According to r²SCAN+rVV10, Zn5CN2 in R-3m has a V/N of 14 Å^3/atom.

According to r²SCAN, potassium titanium telluride (K2Ti5Te8) in P2/m has a V/N of 28 Å^3/atom.

At the r²SCAN level, ruthenium iridium oxide (Ru2IrO5) in Pmn2_1 shows a V/N of 11 Å^3/atom.

At the r²SCAN level, the Fe-Sn compound Fe9Sn in C2/m shows a V/N of 13 Å^3/atom.